Computed values

Q: What does HSE06 give for TlCmS2 [R-3m]?
A: The computed band-gap energy is 2.28 eV.

Task: estimate the HSE06 result for NaAmBO3 [C2/m].
Answer: computed band-gap energy 0.90 eV

Q: What does r2SCAN give for La4As2O4S5 [#1]?
A: The computed band-gap energy is 2.04 eV.

Q: What does HSE06 give for EuF3 [#62]?
A: The computed band-gap energy is 4.98 eV.

Task: estimate the HSE06 result for NaLiHfF6 [#163].
Answer: computed band-gap energy 9.91 eV

Q: What does HSE06 give for K2PbMnCl6 [#12]?
A: The computed band-gap energy is 4.44 eV.

Task: estimate the r2SCAN result for La2Ag3AuGa4 [#115].
Answer: computed band-gap energy 0.00 eV

Task: estimate the HSE06 result for C15H10BF2NO [#2].
Answer: computed band-gap energy 2.79 eV

Q: What does HSE06 give for Yb2P2O7 [#12]?
A: The computed band-gap energy is 2.37 eV.

Q: What does HSE06 give for C16H12BrN3S [#2]?
A: The computed band-gap energy is 1.60 eV.

Task: estimate the HSE06 result for RbLuCdSe3 [#63].
Answer: computed band-gap energy 3.01 eV

Task: estimate the HSE06 result for Eu2PI [#166].
Answer: computed band-gap energy 0.70 eV

Q: What does GW (G₀W₀@r2SCAN) give for Y2WO6 [#19]?
A: The computed band-gap energy is 5.46 eV.

Q: What does HSE06 give for Bi2SnF8 [#12]?
A: The computed band-gap energy is 5.30 eV.

Q: What does HSE06 give for CaCr3O(PO4)3 [#11]?
A: The computed band-gap energy is 2.97 eV.

Q: What does r2SCAN give for Mg8Ag6In [#148]?
A: The computed band-gap energy is 0.00 eV.